Computed values

Formula  Space group  System  Functional  Result
In₅As₃Se₃  #25  electrons as charge carriers  HSE06+SOC  thermopower at room temperature for a doping level of 1e+18 cm⁻³ -193 uV/K; thermopower at room temperature for a doping level of 1e+19 cm⁻³ -63 uV/K
Au₂AsP₂  #12  electrons as charge carriers  HSE06+SOC  thermopower at room temperature for a doping level of 1e+18 cm⁻³ -57 uV/K; thermopower at room temperature for a doping level of 1e+19 cm⁻³ -91 uV/K; thermopower at room temperature for a doping level of 1e+20 cm⁻³ -29 uV/K